Calculated properties

When VS in P$\bar{6}$m2 is calculated with PBEsol+DMFT, the highest long-lived on-site d-electron moment in the paramagnetic (PM) phase is 0.259 μ_B, the instantaneous d-shell moment (maximum over sites) is 1.879 μ_B and the quasi-particle mass in units of the bare band mass is 1.308.
We ran DFT (PBEsol) on a neutral vacancy on the Si sublattice (V$_\text{Si}$) (site 1 of 3) in Ti$_{13}$Si$_3$ in Pmm2 (supercell of 32 atoms, under silicon-rich conditions) and found that its formation energy E$_f$ is 4.2 eV.
When InAl$_4$AsSb$_4$ in R3m is calculated with DFT (PBEsol), the formation enthalpy is -0.1 eV/atom.
We ran optB88-vdW on Ca$_2$AgInSe$_4$ in I$\bar{4}$2m and found that its formation enthalpy is -1.1 eV/atom.
When a neutral H interstitial in InGa3P3As in Amm2 (32-atom cell, from the pure elements) is calculated with DFT (r2SCAN), the formation energy E$_f$ is 1.9 eV.
We ran DFT (PBEsol) on La$_5$Rh$_2$Au in Fmmm and found that its cell length a is 11.02 Å, its unit-cell parameter b is 11.07 Å and its unit-cell edge length c is 13.83 Å.
We ran hybrid DFT (HSE06) on the Rh$_5$Ni(110) surface in P4/mmm (7.5 Å thick film) and found that its workfunction is 5.2 eV.
When a Mn-for-Nb substitution (Mn$_\text{Nb}$) in NbRh in P4/mmm (1 of 16 replaced) is calculated with DFT (PBEsol), the electronic DOS in a window of about ±0.4 eV centered on the Fermi energy is 0.785 states/eV per atom.